Calculated properties

According to r2SCAN+U, Ac2NbVO6 (R-3) has an E_form of -3.25 eV per atom.
At the DFT (r2SCAN) level, trigonal F6LiSrTl (P312) shows an E_form of -2.98 eV per atom.
According to DFT (r2SCAN), NiAu2Te2 (Ibam) has an E_form of -0.01 eV per atom.
According to DFT (r2SCAN), tetragonal AsScSe (I4/mmm) has an E_form of -1.36 eV per atom.
At the DFT (r2SCAN) level, cubic Ba4Bi3LiO12 (Im-3m) shows an E_form of -2.00 eV per atom.
According to DFT (r2SCAN), Li2PuF8 (C2/m) has an E_form of -2.97 eV per atom.
According to DFT (r2SCAN), orthorhombic AuInPd14 (Amm2) has an E_form of -0.11 eV per atom.
At the DFT (r2SCAN) level, orthorhombic In2Rh3Sb (Cmcm) shows an E_form of -0.41 eV per atom.
According to DFT (r2SCAN), Ni11As8 (P41212) has an E_form of -0.31 eV per atom.
According to r2SCAN+rVV10, Cs2AcScSe4 (P2/m) has an E_form of -1.93 eV per atom.
At the r2SCAN+rVV10 level, Hg3USe2F6 (C2/m) shows an E_form of -2.18 eV per atom.
According to r2SCAN+rVV10, orthorhombic dirubidium selenide (Pnma) has an E_form of -1.26 eV per atom.
According to DFT (r2SCAN), MgCu4Sb (F-43m) has an E_form of -0.05 eV per atom.
According to DFT (r2SCAN), trigonal AgF6PbY (P-31c) has an E_form of -3.00 eV per atom.
At the DFT (r2SCAN) level, triclinic In2Sc4Zr (P-1) shows an E_form of -0.31 eV per atom.
According to r2SCAN+rVV10, monoclinic ordered K1.5Na0.5AgSb (Pm) has an E_form of -0.45 eV per atom.
According to DFT (r2SCAN), AgCdF4 (I4/mcm) has an E_form of -1.92 eV per atom.
According to r2SCAN+rVV10, CsCl4 (P21/c) has an E_form of -1.11 eV per atom.
According to DFT (r2SCAN), tetragonal Al4InLa2Pd3 (P-4m2) has an E_form of -0.80 eV per atom.
According to DFT (r2SCAN), YSn3S6 (P21/m) has an E_form of -0.88 eV per atom.
At the r2SCAN+rVV10 level, LiSr4Tm3Se8 (R-3m) shows an E_form of -2.15 eV per atom.
According to DFT (r2SCAN), Ba2Pt3In5 (Ibam) has an E_form of -0.73 eV per atom.
According to DFT (r2SCAN), monoclinic Ba2CFe2Si2 (C2/m) has an E_form of -0.17 eV per atom.
At the DFT (r2SCAN) level, Ba2Ag4ZnGa3 (P-4m2) shows an E_form of -0.27 eV per atom.